At the PBEsol against the same mixture level, hexagonal Ni₂AlSi (P6₃/mmc) (compare: mixture) shows a PBEsol energy relative to the mixture of competing phases of -9 meV per atom.
At the PBEsol against the same mixture level, cubic YB₁₂ (Fm-3m) (compare: mixture) shows a PBEsol energy relative to the mixture of competing phases of -21 meV per atom.
At the PBEsol against the same mixture level, orthorhombic K₂Be₅C₃N₈ (Pmm2) (compare: mixture) shows a PBEsol energy relative to the mixture of competing phases of 6 meV per atom.
At the PBEsol against the same mixture level, rhombohedral Mo₂Te₃Se (R3m) (compare: mixture) shows a PBEsol energy relative to the mixture of competing phases of 11 meV per atom.
According to PBEsol against the same mixture, rhombohedral KNi₄Sb₂ (R-3m) (compare: mixture) has a PBEsol energy relative to the mixture of competing phases of -22 meV per atom.
At the PBEsol against the same mixture level, hexagonal SnP (P6₃/mmc) (compare: mixture) shows a PBEsol energy relative to the mixture of competing phases of 142 meV per atom.
At the PBEsol against the same mixture level, δ-Ni₃Sb (compare: mixture) shows a PBEsol energy relative to the mixture of competing phases of -27 meV per atom.
At the PBEsol against the same mixture relaxed again level, Lu3Ni2TaO9 (P212121) (compare: mixture) shows a PBEsol energy relative to the mixture of competing phases of 32 meV per atom.
According to PBEsol against the same mixture, orthorhombic Pt₂SnSi (Pmn2₁) (compare: mixture) has a PBEsol energy relative to the mixture of competing phases of 42 meV per atom.
According to PBEsol against the same mixture, triclinic K₂GdCuMo₂O₁₀ (P-1) (compare: mixture) has a PBEsol energy relative to the mixture of competing phases of 32 meV per atom.
According to PBEsol against the same mixture, trigonal Li₂Cu₂Co₅O₁₀ (P-3m1) (compare: mixture) has a PBEsol energy relative to the mixture of competing phases of 27 meV per atom.
According to PBEsol against the same mixture, rhombohedral CuZr₃S₆ (R-3) (compare: mixture) has a PBEsol energy relative to the mixture of competing phases of 26 meV per atom.
At the PBEsol against the same mixture level, hexagonal Hf₉Se (P-6m2) (compare: mixture) shows a PBEsol energy relative to the mixture of competing phases of 38 meV per atom.
At the PBEsol against the same mixture level, orthorhombic Li₂PtS₂ (Immm) (compare: mixture) shows a PBEsol energy relative to the mixture of competing phases of 109 meV per atom.
At the PBEsol against the same mixture level, tetragonal Ta₄MoC₅ (I4/m) (compare: mixture) shows a PBEsol energy relative to the mixture of competing phases of 59 meV per atom.
At the PBEsol against the same mixture level, hexagonal ZrOsP (P-62m) (compare: mixture) shows a PBEsol energy relative to the mixture of competing phases of -22 meV per atom.
At the PBEsol against the same mixture level, ZrTa2B6 (P63/mmc) (compare: mixture) shows a PBEsol energy relative to the mixture of competing phases of 12 meV per atom.
According to PBEsol against the same mixture, monoclinic NaLiB₂O₄ (P2₁/c) (compare: mixture) has a PBEsol energy relative to the mixture of competing phases of 46 meV per atom.
According to PBEsol against the same mixture, I-Cu₂WS₄ (compare: mixture) has a PBEsol energy relative to the mixture of competing phases of 75 meV per atom.
According to PBEsol against the same mixture, rhombohedral Cs₂Li₅Zn₂Cl₁₁ (R3) (compare: mixture) has a PBEsol energy relative to the mixture of competing phases of 32 meV per atom.
According to PBEsol against the same mixture, hexagonal LaRh₃B₂ (P6/mmm) (compare: mixture) has a PBEsol energy relative to the mixture of competing phases of -6 meV per atom.
According to PBEsol against the same mixture, cubic GdMgPd₂ (Fm-3m) (compare: mixture) has a PBEsol energy relative to the mixture of competing phases of 42 meV per atom.
According to PBEsol against the same mixture, monoclinic LuYO₃ (Cm) (compare: mixture) has a PBEsol energy relative to the mixture of competing phases of 28 meV per atom.
At the PBEsol against the same mixture level, orthorhombic BaSrZr₂O₆ (Imm2) (compare: mixture) shows a PBEsol energy relative to the mixture of competing phases of 10 meV per atom.